First-principles data

r2SCAN ΔSCF run on monoclinic ZrO2 [P21/c], Nb on Zr's site next to a vacancy of O, charge +1, on the O site with 3 Zr at 2.05 to 2.16 Å, atom: Nb with 6 O at 1.90 to 2.31 Å, part of the defect (remark: such values missed their lab check, which had only other elements) finished: core-level Nb 3d binding-energy shift (relative to Nb on Zr's site at charge +1) = -1.60 eV, initial-state part of the Nb 3d shift (relative to Nb on Zr's site at charge +1) = -1.11 eV, final-state (screening) part of the Nb 3d shift (relative to Nb on Zr's site at charge +1) = -0.49 eV
HSE06 ΔSCF on r2SCAN geometries run on molybdenite (molybdenum disulfide) [P63/mmc, no. 194], pair made of a fluorine substitutional on sulfur and a niobium substitutional on molybdenum (F_S–Nb_Mo), 2H polytype, at the measured lattice, charge 0, atom: Nb with 1 F at 2.22 Å and 5 S at 2.42 to 2.43 Å, part of the defect (remark: such values missed their lab check, which had only other elements) finished: core-level Nb 3d binding-energy shift (relative to Nb on Mo's site at charge -1) = 0.82 eV
HSE06 ΔSCF on r2SCAN geometries run on 2H-tungsten disulfide [P63/mmc, no. 194], pair made of a nitrogen substitutional on sulfur and a niobium substitutional on tungsten (N_S–Nb_W), 2H polytype, at the measured lattice, charge 0, atom: Nb with 1 N at 2.03 Å and 5 S at 2.45 to 2.48 Å, part of the defect (remark: such values missed their lab check, which had only other elements) finished: core-level Nb 3d binding-energy shift (relative to Nb on W's site at charge -1) = 0.53 eV